Computed values

Compound; System; Method; Mean distance from N to 3 Ga neighbours (for the defect's N, 64-site cell, one k-point) [Å]
GaAs; N–Ga complex (NAs–GaAs), defect charge -2, Cs point symmetry; PBEsol at r2SCAN's lattice; 2.056